We ran rev-vdW-DF2 on Ru(dmbd)(CO)3 adsorbed on Ru(0001) precovered with 7.5 H per nm² (1.59 nm² cell, dmbd: 2,3-dimethylbutadiene) (remark: a ligand is bound by another atom than usual) and found that its shortest adsorbate-surface Ru-Ru bond length is 2.62 angstrom, its shortest C–Ru bond length between adsorbate and surface is 2.03 angstrom, its shortest O–Ru bond length between adsorbate and surface is 2.35 angstrom, its maximum Ru–C bond distance in the adsorbate is 2.33 angstrom, its maximum C-C bond length within the adsorbate is 1.51 angstrom and its Ru-O bond length of the adsorbed species is 2.30 angstrom.